pristine am-Al2O3 surface, O atom (bonded to C) of intact adsorbed CO, coverage = 0.90/nm2 by r2SCAN ΔSCF on r2SCAN+rVV10 geometries (remark: one small patch, and a learned potential made the glass) → initial-state O 1s chemical shift referenced to the substrate signal 4.24 eV
glassy Y2Si2O7, reaction Si-O + HF → Si-F + H-O of one molecule with one Si-O bond, attack on Si with 4 O ligands, at one bond of length 1.58 Å selected for a low TS, leaving O attached to 1 Si and 2 Y at 99° and 158° relative to the bond by PBE0-D3(BJ) on r2SCAN+rVV10 geometries (remark: a learned potential made the glass) → theoretical HOMO–LUMO gap at Γ of the initial molecule-free cell 6.63 eV
BiSbTe3 (P2/m, #10), Pd-for-Sb substitution, ordered alloy by r2SCAN+rVV10 (remark: the spin is unsure) → number of singly occupied orbitals in the 0 charge state 1, number of singly occupied orbitals in the -1 charge state 0.0, number of singly occupied orbitals in the -3 charge state 0.0, local magnetic moment on the Pd atom in charge state 0, within its PAW sphere 0.25 μ_B
zincblende indium phosphide (F-43m, #216), migration of the Ga interstitial, path: the lowest for long-range travel, charge +1 by DFT (PBEsol) (remark: the same calculation in r2SCAN missed its lab check) → pressure derivative of the migration barrier, dE_m/dP 2.2 Å3, slope of migration energy vs. tensile biaxial strain in the (001) plane -8 meV/%, min. dE_m/dε over orientations (uniaxial stress ∥ [110], tensile ε > 0) -37 meV/%, largest (most positive) strain coefficient of the migration energy among orientations, under uniaxial tension along [110] 29 meV/%
clean Cu(100) surface, Si atom (in Cl5Si2; bonded to 3 Cl and Si) of reacted Si2Cl6 (split into Cl5Si2 (on Cu) and Cl (on Cu)), coverage = 0.99/nm2 by PBEsol ΔSCF on r2SCAN+rVV10 geometries (remark: its lab check passed, but had no case like this; other products may be lower) → Si 2p3/2 binding energy (referenced to the Fermi level, calibrated to one measured line) 102.08 eV
W (tungsten) (Im-3m, #229), W-site Ru at an edge dislocation with b ∥ ⟨100⟩, b = ⟨100⟩, ξ ∥ ⟨011⟩, (011) glide plane, defect repeated periodically every 8.9 Å along the line by DFT (PBEsol) → Ru nearest-neighbour distance in bulk 2.74 Å, Löwdin charge of Ru in the bulk 0.20 e
GaAs(100)-(2×2), ending in As dimers with one H each, etch step *Ga + *AsH + HF(g) + NH3(g) → *Ga-F + *AsH-H + NH3(g) (HF splitting its H-F bond over Ga and AsH, with NH3 as the proton's relay), lateral cell area of 1.28 nm² by r2SCAN+rVV10 → zero-point energy correction to the co-adsorption energy of the reactant pair before reaction 0.14 eV, zero-point correction to ΔEr, non-interacting reactants to non-interacting products -0.03 eV
unsupported 6-cation-layer Hf0.5Zr0.5O2 (-111) slab cleaved from the monoclinic P21/c phase, Hf–Zr alternating planes, no adsorbates, 1 Ba_Hf + 1 V_O / 44 Å², dopants in cation layer 2 counted from the surface by LDA on r2SCAN+rVV10 geometries (remark: not checked against measurements) → E_sol(Ba) per Ba, rocksalt BaO absorbed, monoclinic HfO2 expelled 1.305 eV per Ba, Δ(E_vac,near − E_vac,far) on doping (faces near to and far from the dopants) -0.54 eV
AlN (aluminum nitride) (F-43m, #216), Al-site Be at the (111) ISF, charge state -1, relative to its bulk site on the lower-energy side of the polar fault by HSE06 on r2SCAN geometries (VASP) (remark: not checked against measurements; uncertain by about 0.02 eV from the potential step across the fault) → site energy ΔE in a hexagonal (h) stacking environment, 0.3 Å from the centre of the planar defect towards the cation-terminated face 0.234 eV, site energy at 2.2 Å from the fault center toward the anion face (hexagonal stacking) 0.018 eV, relative defect energy ΔE at a cubic (k) site 4.7 Å from the fault mid-plane towards the anion-polar face 0.000 eV
subsurface N_i beneath Al/Ir-terminated IrAl(110), most favorable subsurface site in the top 2.15 Å for the most weakly adsorbed atom at a coverage of 5.9 N atoms per nm² (3 per supercell), the rest left on the surface by RPBE on rescaled rev-vdW-DF2 geometries (remark: the same calculation in rev-vdW-DF2 missed its lab check on pure metals; the layer reconstructs the surface, and other reconstructions may be lower; reference state: metastable, as a structure with two adatoms bonded lies lower) → energy with respect to surface-adsorbed N 1.11 eV
Ta2N (ditantalum nitride) (P-3m1, #164), isolated [2-1-10] wire in vacuum, 0.58 nm in diameter,, modeled as a periodic Ta4N2 cell of 6 atoms by PBEsol on rescaled r2SCAN geometries → N(EF) 0.842 states/(eV atom)
VN(100) from a bare start, with 1.5 N per nm² substituted, each by 3 Cl, lateral cell area of 0.67 nm² by r2SCAN+rVV10 (remark: its electronic state is in doubt) → φ 5.87 eV, shift in work function (ΔΦ) caused by the surface modification 2.23 eV
amorphous Ga-Zn oxide (Ga:Zn = 2:1), O atom (bonded to 2 Ga; 1.63 Å from the defect) at interstitial H (charge -1; as a hydroxyl; nearest metals Zn at 2.3 Å, Ga at 2.4 Å, Ga at 2.5 Å, Zn at 2.6 Å and Ga at 3.3 Å) by DFT (r2SCAN) (remark: such values missed their lab check; a learned potential made the glass; it may ionize in a larger cell; metals trap two of the electrons) → C_Q(¹⁷O) -4.23 MHz, asymmetry ηQ of the quadrupole coupling tensor 0.78
monoclinic zirconia, migration of the Co interstitial, path: the lowest for long-range travel along one line, charge +2 by DFT (PBEsol) (remark: a change of spin could lower the barrier; a rival form or path lies close; not checked against measurements) → pressure derivative of the migration barrier, dE_m/dP 4.4 Å3
water-induced Ge–O bond scission in the SiGe-oxide model cluster Ge(OH)3-OSiH3 in aqueous media, no additional explicit waters, 1 M etchant, direct pathway without adduct formation by r2SCAN-D4/SMD//B3LYP-D4 (remark: this method missed its lab check; the change with temperature is unreliable) → per-bond log10 TST rate (rate in s⁻¹) in water alone at T = 80 °C -1.8, per-bond log10 TST rate (rate in s⁻¹) in water alone at T = 160 °C -0.1
hafnon (hafnium silicate), pair made of a missing Hf atom and a F-for-O substitution, charge -1, atom: F with 1 Si at 1.62 Å and 1 Hf at 2.43 Å, part of the defect by DFT (r2SCAN) → ground-state Bader charge of F -0.84 e
thermal ALD of TiSi2 on Si/Ti-terminated C54-TiSi2(131) (axes a < b < c) from TiCpCl3, then SiH2I2, doses: 10 Pa for 2 s then 100 Pa for 10 s, with 5 s purges by a mean-field microkinetic model on rev-vdW-DF2 (worse than guessing on published processes) (remark: this model missed its lab check; the model has no sink for the precursor's carbon, so any that stays limits growth; some by-products' volatility is assumed; saturation is unsure, as dense layers rebuild the surface; no growth of TiSi2, with solid SiC favoured; that may be false, as this functional puts deposition too far uphill) → net GPC (Si, 100 °C) 0.00 atoms/nm², net GPC (Ti, 100 °C) 0.00 atoms/nm², net GPC (Si, 200 °C) 0.00 atoms/nm², net GPC (Ti, 200 °C) 0.00 atoms/nm², net GPC (Si, 300 °C) 0.00 atoms/nm², net GPC (Ti, 300 °C) 0.00 atoms/nm²
Ir (iridium) (Fm-3m, #225), substitutional-interstitial Ti-H pair (Ti on the Ir site), supercell, N_sites = 108 by DFT (r2SCAN) (remark: not checked against measurements) → E_bind for the most energetically favourable geometry found (positive if bound) 0.164 eV
m-hafnium oxide, pair made of a La-for-Hf substitution and a La-for-Hf substitution, charge -1, spin 1/2, about C1 symmetry, nucleus: Hf with 7 O at 2.06 to 2.20 Å, 2.16 Å from the atom with the most spin by PBEsol on HSE06 geometries (remark: this charge is never the stable one; the isotropic part lacks core polarization) → Hf-177 isotropic HFCC -15.3 MHz, dipolar ¹⁷⁷Hf hyperfine coupling constant T (A∥ = a_iso + 2T) -0.44 MHz
PtAl2 (Fm-3m), fluorite-type structure, under a constant hydrostatic pressure of 4 GPa, in tension along [100], other stresses relaxed, stress and strain counted from the hydrostatic state by DFT (r2SCAN) (remark: past the first instability in r2SCAN) → strain perpendicular to both the pulling direction and [010] at 40% axial extension -11.4 %, strain perpendicular to both the pulling direction and [010] at 42.5% axial extension -11.7 %, strain perpendicular to both the pulling direction and [010] at 45% axial extension -12.0 %, strain perpendicular to both the pulling direction and [010] at 47.5% axial extension -12.4 %, strain perpendicular to both the pulling direction and [010] at 50% axial extension -12.7 %, strain perpendicular to both the pulling direction and [010] at 52.5% axial extension -13.0 %
substitutional Al on the Sn site in a freestanding puckered SnSe monolayer by r2SCAN+rVV10 (remark: the same atoms are lower as another defect; such values missed their lab check) → acceptor level (0/−) above Ev 1.06 eV, acceptor level (0/−) below Ec 0.33 eV, ε(0/-1) vs. vacuum -3.59 eV
amorphous indium gallium zinc oxide with an atomic ratio of In:Ga:Zn = 1:3:6, Zn atom (bonded to 5 O at 2.01 to 2.36 Å), no defects, quench #5 by r2SCAN with semicore states (remark: such values missed their lab check; a learned potential made the glass) → C_Q(⁶⁷Zn) 16.9 MHz
reaction MoCp2Cl2* → Mo(cyclo[CCHCHCHCH])CpCl2* + H* on Mo(110) precovered with 11.4 Si per nm², simulation cell of 1.75 nm² in the surface plane by RPBE//rev-vdW-DF2 (remark: the surface itself rearranges; it binds differently on the clean surface) → change in apparent activation energy relative to the clean surface, both measured from the gas phase 1.67 eV
initially clean amorphous InGaZnO4 after adsorption of 3.4 HF/nm², reaction HF(g) → HF(surface, split or whole), lateral cell area of 1.16 nm² by r2SCAN+rVV10 (remark: not checked against measurements; a rebuilt layer, which a real surface needn't reach; one patch of a glass that a learned potential made) → coverage-averaged reaction energy, 0 → this coverage -2.02 eV, interval-averaged reaction energy (coverage from 1.7/nm² to the current coverage) -2.08 eV
SiH2Cl2* → SiHCl2* + H* on Cl-precovered Ni/Si-terminated NiSi(111) (6.9 Cl/nm²), simulation cell of 1.16 nm² in the surface plane by harmonic transition-state theory on optB88-vdW//rev-vdW-DF2 (remark: the same calculation in rev-vdW-DF2 missed its lab check on clean surfaces' barriers; the layer rearranges into a higher form than its reference, and a lower one may exist) → log10 of the reverse reaction rate per site in s⁻¹ at unit coverages and 300 °C 9.0
(101) surface of α-cristobalite SiO2 with 4.9 Q³ silanols per nm², reaction O-SiH(NMe2)2* + OH → O-SiH(NMe2)(NMeCH2)* + H2O (hydrogen abstraction by a radical; following O-H* + SiH(NMe2)3 → O-SiH(NMe2)2* + HNMe2; the grafted Si is bonded to one O of the surface), periodic cell with a 1.63 nm² cross section by r2SCAN+rVV10 → outward dipole moment change Δμ per cell after the reaction step, relative to the surface before it, excluding any gas-phase product -0.19 e Å
amorphous In-Ga-Zn oxide (In:Ga:Zn = 2:3:1), In atom (bonded to 6 O; 2.64 Å from the defect) at an O vacancy (charge +2; the missing O was bonded to 2 In, 1 Ga and 1 Zn; nearest metals In at 2.3 Å, In at 2.6 Å, Zn at 2.7 Å, Ga at 2.7 Å and In at 3.4 Å) by DFT (r2SCAN) (remark: not checked against measurements; a learned potential made the glass; without the cell's charged background, about 0.2 eV higher per unit of positive charge; with the core hole its sign may differ) → ΔEB(In 1s, initial state) with respect to the pristine-film In average 0.68 eV, initial-state In 1s core-level binding energy shift relative to the same atom in the defect-free structure 0.01 eV
Ru-for-Ti substitutional defect at the coincidence heterointerface between C54 TiSi2(001) and Ta-terminated WC-type TaN(0001), minimum-energy site, area per solute 1.38 nm², surface cells matched 7:19, θ = 4.2°, ε(TaN) = -1.2% and -1.8%, a < b < c convention by DFT (r2SCAN) (remark: an idealized interface, with no sites tried inside the TaN; the host has moments that may be an artifact) → nearest Si neighbor distance of the Ru solute 2.38 Å, nearest Ta neighbor distance of the Ru solute 2.94 Å, nearest Ti neighbor distance of the Ru solute 3.07 Å, QTAIM charge of the Ru solute -1.12 e, volume of the Voronoi polyhedron around the Ru solute 14.1 Å3
Si-Si bond cleavage at SiH(OH)-SiH2 in the ring SiH(OH)(SiH2)5 by OH⁻ in aqueous solution (a-Si cluster model), microsolvated by 3 extra waters, 1 mol/L etchant, associative route by B3LYP-D4/C-PCM (remark: this method missed its lab check) → Gibbs free energy increase at 25 °C between the two points that define the ωB97M-V barrier 66.0 kJ/mol
ordinary Si–N bond near the interface between the Si3N4 film and the polar surfaces of Al0.25Ga0.75N, 1.1 Å into the amorphous Si3N4 from interface 2, the N face, (000-1), of Al0.25Ga0.75N against Si3N4, total charge 0, reaction: among the atoms of Si-N + a free H atom, a step that forms N-H by DFT (r2SCAN) (remark: one path at one site in one model; an end point may not be fully relaxed; the start is hardly a minimum; not checked against measurements) → IS energy w.r.t. neutral site + H atom at infinite separation -0.38 eV
interstitial W atom in a-SiOₓ (x = 1.5), in charge state 0, mean value across supercells by HSE06 on r2SCAN geometries (remark: not checked against measurements; the glass is a bond-switching model; an electronic state is unsure) → migration energy barrier to a distance of 10 Å, referenced to the lowest site 3.68 eV
reaction Co(CO)3(NO)(g) + O3(g) → Co(s) + 3 CO2(g) + NO(g) by optB88-vdW//rev-vdW-DF2 (remark: this method missed its lab check, putting depositions too far uphill) → reaction energy without zero-point or thermal corrections -7.04 eV, free energy of reaction, ΔGr, at 200 °C and a partial pressure of 1 bar for each gas -8.06 eV, free energy of reaction, ΔGr, at 300 °C and a partial pressure of 1 bar for each gas -8.27 eV, free energy of reaction, ΔGr, at 400 °C and a partial pressure of 1 bar for each gas -8.48 eV